Calculated properties

SOGGA gives the (1 1 0) surface of Sc-Ag-Ga compound Sc2AgGa in P4/mmm, No. 123 (t_film = 4.7 Å) a density of electronic states g(E) within roughly 0.2 eV on either side of the Fermi level of 1.243 states/eV per atom. DFT-r2SCAN gives the V-W compound V8W in I4/mmm, No. 139 a density of electronic states g(E) within roughly 0.2 eV on either side of the Fermi level of 1.478 states/eV per atom. v2-sregTM gives the (0 1 0) surface of Ir-Al compound IrAl3 in Cmcm, No. 63 (t_film = 9.5 Å) a density of electronic states g(E) within roughly 0.2 eV on either side of the Fermi level of 0.439 states/eV per atom. DFT-PBEsol gives the (100) surface of Zr2Ge in I4/mmm (7.8 Å film) a density of electronic states g(E) within roughly 0.2 eV on either side of the Fermi level of 1.181 states/eV per atom. DFT-HSE06 predicts that the (1 0 0) surface of Sr-Pt-Au-Sn compound SrPtAuSn2 in P4/nmm, No. 129 (t_film = 9.4 Å) (remark: doubtful) has a density of electronic states g(E) within roughly 0.2 eV on either side of the Fermi level of 0.440 states/eV per atom. DFT-PBEsol predicts that the (101) surface of Co2CuAl3 in P4/mmm (13.4 Å film) has a density of electronic states g(E) within roughly 0.2 eV on either side of the Fermi level of 0.559 states/eV per atom. DFT-r2SCAN predicts that HfTi2C2N(11-20) in P3m1, No. 156 (t_film = 6.2 Å) has a density of electronic states g(E) within roughly 0.2 eV on either side of the Fermi level of 0.516 states/eV per atom. rev-vdW-DF2 gives a (100) film of CaNiCN (about 9 Å thick (on the ordered crystal's own axes), with Pb for the outermost Ca) (remark: doubtful) a density of electronic states g(E) within roughly 0.2 eV on either side of the Fermi level of 0.296 states/eV per atom. DFT-PBEsol gives TiVN (titanium vanadium nitride) in P3m1, No. 156 a density of electronic states g(E) within roughly 0.2 eV on either side of the Fermi level of 0.421 states/eV per atom, an average electron speed at the Fermi level of 2.175 10⁵ m/s, a Hill shear modulus of 125.4 GPa, a polycrystalline Young's modulus (Hill) of 317.6 GPa, an elastic constant C11 of 443.8 GPa and an elastic constant C12 of 125.0 GPa. DFT-r2SCAN predicts that the (110) surface of Ta5Ru3 in P4/mmm (6.7 Å film) has a density of electronic states g(E) within roughly 0.2 eV on either side of the Fermi level of 0.889 states/eV per atom. DFT-r2SCAN gives a (100) film of ScPd7Ge2 (scandium palladium germanide) (ca. 8 Å thick, in the ordered crystal's own setting, outermost Pd sites occupied by Ni) (remark: doubtful: the cells may differ in a second way, such as a distortion that only some of them made, so their differences needn't come from the stated change) a density of electronic states g(E) within roughly 0.2 eV on either side of the Fermi level of 0.492 states/eV per atom. MS-B86bl gives the (0 0 1) surface of Mg-Ti-Zn compound MgTiZn in P4/nmm, No. 129 (t_film = 10.3 Å) a density of electronic states g(E) within roughly 0.2 eV on either side of the Fermi level of 0.475 states/eV per atom. DFT-HSE06 gives the (1 1 0) surface of Rh-Ni-Al compound RhNi3Al4 in P4/mmm, No. 123 (t_film = 6.1 Å) a density of electronic states g(E) within roughly 0.2 eV on either side of the Fermi level of 0.365 states/eV per atom. DFT-PBEsol predicts that the Mn-Rh compound Mn3Rh in Pm-3m, No. 221 has a density of electronic states g(E) within roughly 0.2 eV on either side of the Fermi level of 1.460 states/eV per atom and an average electron speed at the Fermi level of 3.126 10⁵ m/s. mBEEF predicts that B1 yttrium monosulfide(0 0 1) (t_film = 8.2 Å) has a density of electronic states g(E) within roughly 0.2 eV on either side of the Fermi level of 0.320 states/eV per atom. DFT-HSE06 gives the (1 1 0) surface of Fe5WSi4 (iron tungsten silicide) in P4/mmm, No. 123 (t_film = 3.8 Å) a density of electronic states g(E) within roughly 0.2 eV on either side of the Fermi level of 0.322 states/eV per atom, a near-EF spin polarization of 47.26 % and a largest local magnetic moment (spin contribution) of 2.897 μB. r2SCAN+rVV10 gives Sc3AsTe(0 1 0) in P2_1/m, No. 11 (t_film = 5.9 Å) a density of electronic states g(E) within roughly 0.2 eV on either side of the Fermi level of 0.992 states/eV per atom. DFT-PBEsol predicts that the (1 1 0) surface of Y-Au-Zn compound Y4Au3Zn in P4/mmm, No. 123 (t_film = 12.6 Å) has a density of electronic states g(E) within roughly 0.2 eV on either side of the Fermi level of 0.764 states/eV per atom. DFT-r2SCAN predicts that tellurium(0 0 1) in Pm-3m, No. 221 (t_film = 9.7 Å) (remark: doubtful) has a density of electronic states g(E) within roughly 0.2 eV on either side of the Fermi level of 0.663 states/eV per atom. DFT-HSE06 gives the (0 0 1) surface of La-Zr-Sn compound LaZr2Sn in Cmcm, No. 63 (t_film = 6.6 Å) a density of electronic states g(E) within roughly 0.2 eV on either side of the Fermi level of 0.960 states/eV per atom. DFT-r2SCAN gives chromium monosilicide in P4/nmm, No. 129 a density of electronic states g(E) within roughly 0.2 eV on either side of the Fermi level of 0.343 states/eV per atom and an average electron speed at the Fermi level of 3.529 10⁵ m/s. rev-vdW-DF2 predicts that the In-Au-Sn compound In2Au2Sn in P-3m1, No. 164 has a density of electronic states g(E) within roughly 0.2 eV on either side of the Fermi level of 0.385 states/eV per atom. DFT (LDA) predicts that ordered Ta0.6Nb0.4C in Immm, No. 71 has a density of electronic states g(E) within roughly 0.2 eV on either side of the Fermi level of 0.332 states/eV per atom. r2SCAN+rVV10 gives a sheet of ordered Sn0.5Ge0.5In2Te4 in C2/m, No. 12 (1-layer slab) a density of electronic states g(E) within roughly 0.2 eV on either side of the Fermi level of 0.255 states/eV per atom.